r²SCAN+rVV10 gives the reaction Hf(NMe2)4 → C8H23HfN4* + H* (by C-H scission; Hf(NMe2)4 = tetrakis(dimethylamido)hafnium) at a full inhibitor layer of trimethylamine (bound by NMe3 → C3H8N* + ½ H2; 3.2 per nm²) on clean Ru(0001) surface (cell footprint 1.57 nm²) a reacting C–H bond distance at the saddle point of 1.66 Å, a reacting H–Ru bond distance at the saddle point of 1.64 Å and a reacting C–Ru bond distance at the saddle point of 2.37 Å.

r²SCAN+rVV10 gives the reaction HfCp(NMe2)3 → C11H22HfN3* + H* (by C-H scission; HfCp(NMe2)3 = (cyclopentadienyl)tris(dimethylamido)hafnium) at a full inhibitor layer of ethanethiol (bound by EtSH → C2H5S* + ½ H2; 6.1 per nm²), less one molecule per cell, on clean W(110) surface (cell footprint 1.48 nm²) a reacting C–H bond distance at the saddle point of 1.81 Å, a reacting H–W bond distance at the saddle point of 1.87 Å and a reacting C–W bond distance at the saddle point of 2.92 Å.